Computed values

Formula  Symmetry  Method  Harmonic average of the effective mass of holes over crystal directions [m₀]  Shear modulus (VRH average) [GPa]  VRH Young's modulus [GPa]  Elastic modulus C11 [GPa]  Elastic modulus C12 [GPa]
CaMg2AsBi  P3m1  DFT (PBEsol)  0.175  29.05  71.61  84.42  31.66